Calculated properties

Task: estimate the r2SCAN meta-GGA result for Pd₃Ag (space group Pmm2, #25).
Answer: theoretical band gap Eg 0.00 eV